Calculated properties

When Ge_Bi (site 1 of 2) in bismuth dioxide (BiO2) (space group Pnna) (substitution level 1/16) is calculated with vdW-DF-cx (remark: doubtful: it includes the strain energy of another functional's geometry), the substitution energy E_sub is 0.9 eV. We ran r2SCAN+SOC on Ga_Au (11-fold site) in Au2Zn3Sn2 (space group P63/mmc) (substitution level 1/12) (remark: doubtful: it includes the strain energy of another functional's geometry) and found that its substitution energy E_sub is 1.0 eV. We ran PET-MAD-S 1.6 (machine-learned potential) on Ag_Pt (site 3 of 4) in Mg2RuPt9 (space group P4/mmm) (substitution level 1/18) and found that its substitution energy E_sub is 0.7 eV. We ran PBEsol on Bi_Nb (6-fold site) in hexagonal perovskite Ba5Nb4O15 (substitution level 1/4) and found that its substitution energy E_sub is 7.2 eV.